{"formula": "SrAg2S2", "sg": "P-3m1", "xc": "TASK", "hole effective mass mh* harmonically averaged over directions [m_e]": 0.550}
{"formula": "monoclinic Ba₂Ca₄SSe₅", "sg": "C2", "xc": "DFT-PBEsol", "mean atomic volume [Å^3/atom]": 28.2}
{"formula": "monoclinic AlBa₂Te₄", "sg": "P2₁/m", "xc": "DFT-PBEsol", "electronic DOS in a window of about ±0.4 eV centered on the Fermi energy [states/eV per atom]": 0.082, "VRH shear modulus G [GPa]": 14.56, "E_VRH [GPa]": 37.30, "Hill-averaged Poisson ratio": 0.281, "longitudinal sound velocity vl (polycrystalline) [km/s]": 2.957, "transverse sound velocity vt of the polycrystalline aggregate [km/s]": 1.632}
{"formula": "orthorhombic MgRuSn", "sg": "Pmmm", "case": "constrained to the MgRuGa lattice", "xc": "DFT-HSE06", "frequency of the lowest Γ-point optical mode (negative values denote imaginary frequencies) [cm^-1]": 125.6}